Calculated properties

Q: What does SCAN give for O2Sn (C2/m) (remark: doubtful: it includes the strain energy of another functional's geometry)?
A: The formation energy is -1.9 eV per atom.
Experimentally, O2Sn (rutile, P42/mnm) has a formation enthalpy of -138.8 kcal/mol, or -2.006 eV/atom.

Q: What does r2SCAN+D3(BJ) give for GaSBr (Amm2)?
A: The formation energy is -0.8 eV per atom.

Task: estimate the MS2 result for PbSnTe2 (Pmmm).
Answer: theoretical band gap 0.2 eV

Task: estimate the SevenNet-l3i5 (machine-learned potential) result for Hg3Te7Zn4 (Cm).
Answer: volume 33 Å³ per atom

Task: estimate the PBEsol result for As2CsNa5 (Immm).
Answer: shear modulus (Hill average) 6.59 GPa, Young's modulus (Hill average) 17.28 GPa, Poisson's ratio (Hill average) 0.311, longitudinal speed of sound in a polycrystal 3.067 km/s, transverse speed of sound in a polycrystal 1.606 km/s and elastic Debye temperature 167.9 K

Task: estimate the r²SCAN result for Ce2CuRuSi2 (P-4m2) ((001) in-plane biaxial strain of +1.5%).
Answer: density of states within about 0.2 eV of the Fermi level 1.396 states/eV per atom, spin polarisation near the Fermi level 59.24 % and largest spin moment on one atom 0.943 μB

Task: estimate the PBEsol result for AsGa2P (P3m1) (fixed In2PAs cell).
Answer: lowest optical phonon at the zone centre (negative if imaginary) 55.11 cm⁻¹

Q: What does PBEsol give for Al3Cu4Ni2Pt (P3m1)?
A: The volume is 14 Å³ per atom.

Q: What does PBEsol give for B20 MnSi (P213) (+1.5% uniaxial strain along [001])?
A: The theoretical band gap is 0.0 eV.
When unstrained MnSi (P213) is measured, the band gap is 0 eV (a metal, no gap).

Task: estimate the PBEsol result for As7In8Sb (R3) (ε_[11-20] = +1.5%, uniaxial).
Answer: energy relative to the unstrained cell 1.234 meV/atom and uniaxial stress, positive in tension 1.012 GPa

Task: estimate the PBEsol+DMFT result for MoS2Se2Sn (Pm).
Answer: largest lasting moment of a d shell in the paramagnet 0.296 μB, largest instantaneous moment of a d shell 1.851 μB and mass enhancement of the quasiparticles 1.193

Task: estimate the MACE-MPA-0 (machine-learned potential) result for Cu9Pd2Pt (I4/mmm) (56% unlike-species pairs, I4/mmm ordering).
Answer: formation energy -0.1 eV per atom

Task: estimate the HSE06 result for C2HfN2Nb2Ta (C2/m).
Answer: density of states within about 0.4 eV of the Fermi level 0.276 states/eV per atom

Q: What does LDA give for F4V (P2_1/c) (non-spin-polarized) (remark: doubtful: it includes the strain energy of another functional's geometry)?
A: The energy relative to the ferromagnetic start is 105.3 meV per V atom.

Task: estimate the rVV10 result for Br5Lu2 (P2_1/m) (ε_[010] = +3%, uniaxial).
Answer: volume 29 Å³ per atom

Q: What does SevenNet-l3i5 (machine-learned potential) give for Sr3MnFeO7 (Cmcm) (remark: not the ground state)?
A: The volume is 13 Å³ per atom.

Q: What does SCAN+rVV10 give for Te3Ti (P4/mmm)?
A: The density of states within about 0.2 eV of the Fermi level is 0.459 states/eV per atom, the spin polarisation near the Fermi level is 43.70 % and the largest spin moment on one atom is 1.647 μB.

Task: estimate the PBEsol result for BiLaRb2Se4 (P2/m) (at p = 1 GPa).
Answer: theoretical band gap 1.8 eV

Task: estimate the HSE06 result for a sheet of GaB3N2P2 (-1% uniaxial strain in its plane, at right angles to a shortest lattice vector).
Answer: transverse strain in the plane 0.142 %

Q: What does PBEsol give for NiRuSc2 (Fm-3m)?
A: The density of states within about 0.2 eV of the Fermi level is 0.431 states/eV per atom and the mean Fermi velocity is 4.355 10⁵ m/s.

Q: What does PBEsol+SOC give for PuCo2 (Fd-3m) (remark: doubtful)?
A: The magnetic moment is 1.0 μB per atom.

Q: What does MACE-MPA-0 (machine-learned potential) give for Co3Hf2Si (P6_3/mmc)?
A: The bulk modulus is 188 GPa.

Q: What does r²SCAN give for Au5CaGa2 (Immm)?
A: The formation energy is -0.4 eV per atom.

Q: What does rVV10 give for C5H4N2O2 (P2_1/m) (ε_[010] = -3%, uniaxial)?
A: The theoretical smallest direct gap is 2.689 eV.